Calculated properties

Task: estimate the HISS result for neutral Ru on the Be site (site 1 of 2) in Be<sub>2</sub>Ru [P6<sub>3</sub>/mmc, hexagonal] (36-atom supercell).
Answer: density of electronic states g(E) within roughly 0.4 eV on either side of the Fermi level 0.450 states/eV per atom

Q: What does r²SCAN give for K<sub>3</sub>OBr [P4/mbm, tetragonal]?
A: The lattice parameter a is 7.319 angstrom and the c-axis lattice parameter is 5.220 angstrom.

Q: What does GGA-PBEsol give for the (11-20) surface of CaAlSiH [P3m1] (4.1 Å film)?
A: The IP is 3.93 eV.

Q: What does GGA-PBEsol give for Ti<sub>4</sub>Fe<sub>5</sub>Ga(110) surface [P4/mmm, tetragonal] (6.2 Å thick)?
A: The density of electronic states g(E) within roughly 0.2 eV on either side of the Fermi level is 1.144 states/eV per atom, the DOS spin polarization near E<sub>F</sub> is -50.15 % and the largest single-site spin moment (m<sub>max</sub>) is 1.459 Bohr magnetons.

Task: estimate the GGA-PBEsol result for La6CoSn2 [P-62m].
Answer: C33 63.60 GPa, C44 19.89 GPa, ν<sub>H</sub> 0.344, aggregate compressional wave velocity V<sub>P</sub> 3.201 km/s, transverse elastic wave velocity in the polycrystal 1.563 km/s and Debye temperature from elastic constants 170.1 K

Task: estimate the r²SCAN result for RbHgSbSe3 [P21/c].
Answer: E<sub>f</sub> -0.64 eV atom⁻¹

Q: What does HSE06 give for MgLaRu [P-62m, hexagonal]?
A: The density of electronic states g(E) within roughly 0.2 eV on either side of the Fermi level is 0.481 states/eV per atom.

Task: estimate the HSE06 result for a Mn atom occupying a Ru lattice site (8-fold site) in Y<sub>3</sub>Ru<sub>3</sub>Zn<sub>8</sub> [C2/m, monoclinic] (1/6 substitution).
Answer: density of electronic states g(E) within roughly 0.4 eV on either side of the Fermi level 0.467 states/eV per atom, DOS spin polarization near E<sub>F</sub> 2.57 %, total spin magnetic moment of the cell 1.214 Bohr magnetons and largest single-site spin moment (m<sub>max</sub>) 4.101 Bohr magnetons

Q: What does r²SCAN give for a two-dimensional (2D) nanosheet of TaWReS<sub>6</sub> [Cm, monoclinic] (2-layer slab) (remark: doubtful)?
A: The electron affinity is 4.52 eV.

Q: What does SCAN+rVV10 give for a neutral O monovacancy (next to 1 Hf and 1 Mo) in Ba<sub>3</sub>Hf<sub>2</sub>MoO<sub>9</sub> [P-3m1, trigonal] (30-atom supercell, referenced to the pure elements) (remark: doubtful: it includes the strain energy of another functional's geometry)?
A: The ΔE<sub>f</sub> is 6.30 eV.

Q: What does HSE06 give for La2AsTe [R3m]?
A: The density of electronic states g(E) within roughly 0.4 eV on either side of the Fermi level is 0.452 states/eV per atom.

Task: estimate the GGA-PBEsol result for Li<sub>3</sub>CeSb<sub>2</sub> [P-3m1, trigonal].
Answer: largest single-site spin moment (m<sub>max</sub>) 0.884 Bohr magnetons

Q: What does GGA-PBEsol give for a (001) film of NiCu3 (about 13 Å thick ({10-10} on the underlying hexagonal axes), with Fe for the outermost Cu)?
A: The work function is 4.47 eV.

Q: What does HSE06 give for IrPdGe<sub>2</sub> [Pmn2<sub>1</sub>, orthorhombic] (remark: doubtful: it includes the strain energy of another functional's geometry)?
A: The E<sub>f</sub> is -0.55 eV atom⁻¹.

Q: What does LDA give for K<sub>3</sub>InBr<sub>4</sub> [I4/mmm, tetragonal]?
A: The volume is 32.0 A^3/atom.

Task: estimate the r²SCAN result for the (110) surface of SrY4Rh5 [P4/mmm] (7.2 Å film).
Answer: work function 3.57 eV